indium interstitial near the heterointerface of an amorphous Al2O3 film on amorphous InGaZn4O7, distance to interface 2 = 0.7 Å, in a-InGaZn4O7, CN(O) = 5 at q = +3, CN(O) = 5 at q = +1 | DFT (r2SCAN) (remark: one site in one model; one charge is only metastable; the glass itself may hold the carrier; includes a wider rearrangement of the stack; the defect moves or rebonds away from this site; not converged with the cell's size; the same calculation in HSE06 missed its lab check) | transition level above valence band of amorphous InGaZn4O7 (+3/+1): 1.87 eV
interstitial O near the interface of amorphous HfO2 on amorphous InGaZn4O7, 1.0 Å into the amorphous InGaZn4O7 from interface 2, bonded to 2 O at charge +2, bonded to 2 Hf + 1 Zn at charge -2 | HISS (remark: one site in one model; a metastable level in HSE06; includes a wider rearrangement of the stack; not converged with the cell's size; its depth differs with its charge; the same calculation in HSE06 missed its lab check) | transition level above valence band of amorphous InGaZn4O7 (-1/-2): 1.84 eV